Calculated properties

near-interface C dangling bond with three Si back-bonds at SiO2 on both polar faces of 4H-SiC, in model 2, 1.0 Å into the 4H-SiC from interface 2, the C face, (000-1), of 4H-SiC against SiO2
functional: HSE06 hybrid DFT
remark: one site in one model; shallow levels aren't counted
stable charge with the Fermi level at the VBM of 4H-SiC: 0.00 e
stable charge with the Fermi level at the CBM of 4H-SiC: -1 e

interstitial hydrogen near the 4H-SiC(0001)/Al2O3 interface, 2.5 Å into the 4H-SiC from interface 1, the Si face, (0001), of 4H-SiC against Al2O3, bonded to 1 C + 1 Si at charge +1, bonded to 3 Si at charge -1
functional: TASK
remark: one site in one model; shallow levels aren't counted; its depth differs with its charge
stable charge with the Fermi level at the VBM of 4H-SiC: 1 e
stable charge with the Fermi level at the CBM of 4H-SiC: -1 e